Calculated properties

formula	system	functional	remark	result
(0001) LaF$_3$ surface	ligand transfer F* + HCl → Cl* + HF, which hands Cl to a top La atom (originally bonded to 9 F), surface unit cell of 1.33 nm²	ωB97M-V//r2SCAN+rVV10	r2SCAN+rVV10 missed its lab check on barriers; a more strongly bound state lies off this path	overall energy barrier, desorption included (largest energy rise from any state to any later state) 0.50 eV
interstitial H in amorphous In-Si-Zn oxide (In:Si:Zn = 3:1:2)	145-atom sample no. 3, Fermi level at the conduction band minimum, against ½H2	DD-PBE0	a learned potential made the glass; the activation energy is too high, to judge by measurements on In-Ga-Zn oxides	E$_{form}$,min + E$_{mig}$ (long-range), charge +1 0.60 eV
a-InGaZnO (In:Ga:Zn = 4:1:1)	O atom (bonded to 2 In and 1 Ga; 3.35 Å from the defect) at an O vacancy (charge 0; the missing O was bonded to 4 In; nearest metals In at 1.6 Å, In at 1.9 Å, In at 2.0 Å, In at 2.7 Å and In at 3.6 Å)	LAK on r2SCAN geometries	such values missed their lab check; a learned potential made the glass	C_Q (e²qQ/h) of ¹⁷O 5.33 MHz
hexagonal gallium nitride	nearest-neighbor Ca$_{Ga}$–V$_{Ga}$ pair, net magnetization 0 μB (q = 0), 1 μB (q = -1)	HSE	from an extrapolated curve; such barriers missed their lab check, and real ones can be far lower	classical hole-capture energy barrier from the crossing of the configuration-coordinate curves, initial charge -1 0.16 eV
zinc blende ZnO with Na on 25% of the cation sites and Al on 25% of the cation sites	stress-free, one quasi-random Zn24Na12Al12O48 cell	HSE06 on r2SCAN+rVV10 geometries	not checked against measurements	energy relative to the wurtzite phase 33.9 meV per formula unit
Co_5/SiO$_2$(101) (α-cristobalite, 2.4 OSiMe3 nm⁻², 2.4 OH nm⁻²)	minimum-energy configuration found, non-reacted with the surface	r2SCAN+rVV10	this method missed its lab check; may include a change of the surface itself; an atom lies within the surface; rests on an intact structure that is metastable against reacting with the surface	cluster binding energy per atom vs. separated adatoms on the surface (positive = bound) 1.67 eV; detachment energy of one atom to an isolated adatom 2.23 eV; E$_{bind}$ per atom, free-atom reference (positive = stable) 2.47 eV; splitting energy into 3-atom + 2-atom adsorbed clusters 2.79 eV
a shorted capacitor of wurtzite AlN (0001) between CoAl(110) electrodes	8 cation planes thick, CsCl-type CoAl strained to fit the film, abrupt single-domain model, polarized from bottom to top, with one N vacancy in the outermost layer at the bottom interface, one per 42 Å², neutral cell	PBEsol with a finer k-mesh on r2SCAN+rVV10 geometries	not checked against measurements	defect formation energy of the vacancy (chemical potential from N$_2$ at 0 K, no correction applied) 2.71 eV
bare Ru(0001)	C atom (bonded to 3 H and C) of intact adsorbed Pt(MeCp)Me3, coverage 0.99 per nm²	RPBE ΔSCF on r2SCAN+rVV10 geometries	not checked against measurements; partly dissociated, with a bond stretched by over 18%; at best metastable, as a reacted form is lower	core-level C 1s binding-energy shift (relative to C bonded to 3 H and C in gaseous Pt(MeCp)Me3, after adding the adsorbate-free surface's work function) -1.22 eV